Simulation summary

At the DFT (PBE) level, W2HfTiO8 [Pmma] (2 + 2 superlattice) shows a mean distance from Hf to its 6 nearest neighbours of 2.077 Å.
According to r2SCAN+D3(BJ), ZrHfS2SeTe [Pm] (2 + 2 superlattice) has a mean distance from Hf to its 6 nearest neighbours of 2.656 Å and a mean distance from Zr to its 6 nearest neighbours of 2.677 Å.
According to DFT (PBE), HfTiO4 [Pmma] (2 + 2 superlattice) has a mean distance from Hf to its 6 nearest neighbours of 2.077 Å.
At the r2SCAN+D3(BJ) level, Hf2S2SeTe [Cm] shows a mean distance from Hf to its 6 nearest neighbours of 2.653 Å.
According to DFT (PBEsol), HfZrTi2O8 [P21] (2 + 2 superlattice) has a mean distance from Hf to its 6 nearest neighbours of 2.070 Å and a mean distance from Zr to its 6 nearest neighbours of 2.092 Å.
According to PBE+D3(BJ), ZrHfSe2Te2 [Cm] (1 + 1 superlattice) has a mean distance from Hf to its 6 nearest neighbours of 2.772 Å and a mean distance from Zr to its 6 nearest neighbours of 2.788 Å.